Q: What does r²SCAN give for LiRh2P2 (P-4m2, #115)?
A: The mass density is 5.11 g/cc, the decomposition energy ΔEd (compound minus competing phases) is 110 meV per atom, the atomization energy per atom is 4.58 eV per atom and the N(EF) is 0.28 per eV per atom.

Q: What does r2SCAN+rVV10 give for RbAuCl2 (I-42m, #121)?
A: The modulus of rigidity (G) is 7.2 GPa and the Young's modulus is 18.9 GPa.